Computed values

the elementary step NH3* + O* → NH2* + OH* on Rh(100) was studied in harmonic transition-state theory on r2SCAN+rVV10//rev-vdW-DF2 (remark: the same calculation in rev-vdW-DF2 missed its lab check on barriers; the barrier may be too low, as DFT didn't follow the whole path), where its log10 of the forward rate constant in s⁻¹ (200 °C, per site at unit coverages) equals 6.3, its log10 of the forward rate constant in s⁻¹ (300 °C, per site at unit coverages) equals 7.1, its log10 of the forward rate constant in s⁻¹ (400 °C, per site at unit coverages) equals 7.7 and its log10 of the backward rate constant in s⁻¹ (300 °C, per site at unit coverages) equals 6.4.